DFT results

Crystal & Symmetry & System & measured & Functional & Remark & Result \\
\hline
Zn2AsI & I-42d & - & - & r²SCAN+rVV10 & - & net spin moment 0.00 Bohr magnetons per atom \\
wurtzite-derived Zn2PN3 & - & - & - & r²SCAN+rVV10 & - & G 104 GPa; Young modulus 266 GPa \\
double perovskite Ca2CoWO6 & - & - & - & r²SCAN+U & - & G 72 GPa; Young modulus 187 GPa \\
Sm2B4O9 & P-1 & - & - & r2SCAN meta-GGA & - & static relative permittivity εr screening a point charge 10.6 \\
PbGa2O4 & Ama2 & (011) surface & - & r2SCAN meta-GGA & may be polar & surface energy γ 1.11 J/m² \\
ScTe4 & P4/mcc & - & - & r²SCAN+rVV10 & - & formation energy per atom -0.65 eV atom⁻¹ \\
InSiSe3 & R-3 & - & - & r2SCAN meta-GGA & - & volume 26.2 Å³/atom \\
Mg2Pd & Fd-3m & - & - & r2SCAN meta-GGA & - & density ρ 4.77 g/cm3; E_hull (compound itself excluded from the hull) -4 meV per atom; E_coh per atom 3.04 eV atom⁻¹; density of states at the Fermi energy 0.37 per eV per atom \\
silicon-I & - & - & smallest direct gap 3.4 eV (298 K, at Γ) & evGW0 from r²SCAN & - & evGW0 direct band gap 3.46 eV \\
Ac3UO7 & Cmcm & - & - & HSE06 with spin-orbit coupling where it matters, at 300 K & without spin-orbit coupling & n-type DOS effective mass md* at the HSE06 level 4.18 m₀ \\
Lu2TiO5 & Pnma & - & - & r2SCAN meta-GGA & - & G 75 GPa; Young modulus 195 GPa \\
arsenopyrite-type RuSbTe & P21/c & - & - & r2SCAN meta-GGA & - & K0 118 GPa \\
PtGeSe & Pca21 & temperature: 300, carriers: electrons, doping: 19 & - & r2SCAN meta-GGA & - & second-best-axis μn at 300 K computed with AMSET 913 cm²/(V s); fraction of electron scattering due to polar phonons in the pure crystal at 300 K 92 %; polar optical phonon scattering rate of electrons in the pure crystal at 300 K 9.3 per ps; electron mobility at n = 10¹⁹ cm⁻³ and 300 K (AMSET) 681 cm²/(V s); AMSET n-type conductivity at 300 K for n = 10¹⁹ cm⁻³ 1091 S/cm; AMSET power factor at 300 K and optimal electron doping along the most favourable axis 47.4 μW/(cm K²) \\
half-Heusler ZrNiSn & F-43m & neutral Zr vacancy, Zr-rich & - & r2SCAN meta-GGA & - & formation energy E_f 5.21 eV \\
SrTiV2O8 & C2/m & - & - & r2SCAN meta-GGA & - & hydrogenic donor ionization energy ED 102.7 meV; orbit radius of a donor electron in the hydrogenic model 3.8 Å; static relative permittivity εr screening a point charge 19.9 \\
Cu2InGaS4 & I-42m & (001) surface & - & r2SCAN meta-GGA & - & adsorption energy of intact CH4 (r²SCAN) -0.07 eV \\
LiNdO2(11-1) slab & P2_1/c & - & - & r2SCAN meta-GGA & - & surface energy γ 0.93 J/m² \\
Ag8Cd15PdAl8O32 & C2 & - & - & r2SCAN meta-GGA & the magnetic order is undecided & maximum local moment m_max 1.11 μB; magnetization 0.03 T; energy advantage of parallel spin alignment over the best alternative arrangement 0.0 meV per magnetic atom \\
Ba(N3)Cl & P2_1/m & - & - & HSE06 hybrid DFT & - & theoretical band-gap energy 5.41 eV \\
GdB & R-3m & - & - & r²SCAN+rVV10 & - & single-layer E_vac − E_VBM (E_vac − EF for a metal) 3.68 eV; ΔE_vac across an isolated layer 0.00 eV; theoretical band gap increase from bulk to freestanding monolayer 0.00 eV; 2D magnetization M2D of a freestanding layer 170.8 μB per nm²; exfoliation energy (E_exf) 113.6 meV/Å^2 \\
Ni7RhGe8 & P-1 & - & - & r2SCAN meta-GGA & - & volume 13.6 Å³/atom \\
TiVN2 & P4/mmm & - & - & r2SCAN meta-GGA & - & maximum local moment m_max 1.44 μB; magnetization 0.00 T; magnitude of the spin polarization at the Fermi level 0.00 %; energy advantage of parallel spin alignment over the best alternative arrangement -195 meV per magnetic atom \\
Ag2ZnSnS4 & I-4 & - & density 4.822 g/cm³ (pirquitasite, X-ray density, natural mineral) & HSE06 hybrid DFT & - & theoretical direct band gap 1.69 eV; theoretical band-gap energy (incl. SOC) 1.68 eV; density ρ 4.71 g/cm3; E_hull (compound itself excluded from the hull) -18 meV per atom \\
HoThCo4(100) slab & F-43m & slab: large & - & RPBE & - & DFT (RPBE) adsorption energy for C* 0.813 eV; *CH3 adsorption energy ΔE from RPBE 0.53 eV; ΔE(*C) − ΔE(*CH3) (GGA-RPBE) 0.28 eV \\